Computed values

Q: What does DFT (r2SCAN) give for the tetragonal CoNi2Si6 (100) surface (space group No. 139) (d_slab = 3.8 Å)?
A: The work function is 4.55 eV.

Task: estimate the DFT-PBEsol result for monoclinic MgCdZn2O4 (space group No. 8).
Answer: frequency of the lowest Γ-point optical mode (negative values denote imaginary frequencies) 67.48 cm^-1

Task: estimate the r2SCAN+D3(BJ) result for cubic Na3Li5Se4 (space group No. 215).
Answer: static εr 8.1

Task: estimate the DFT-PBEsol result for orthorhombic Ag3Cu2AuIn2 (space group No. 25).
Answer: volume per atom 16.9 A^3/atom

Q: What does MACE-MPA-0+D3(BJ) (machine-learned potential) give for triclinic Se2S (space group No. 1) (remark: doubtful: it relaxed to a cell whose proportions differ from the given one's by over 8%)?
A: The mixing energy relative to Se and S in the P3221 structure is 29.53 meV per atom.

Q: What does DFT-PBE give for the hexagonal WSn2 (0001) surface (space group No. 180) (d_slab = 12.5 Å)?
A: The calculated band gap is 0.00 eV.

Q: What does DFT (r2SCAN) give for the orthorhombic Hf2TiCN2 (010) surface (space group No. 44) (d_slab = 6.8 Å)?
A: The work function is 2.65 eV.

Q: What does DFT-PBE give for monoclinic In4P3As (space group No. 6)?
A: The a-axis length is 6.964 Å, the lattice parameter b is 4.241 Å and the c is 7.350 Å.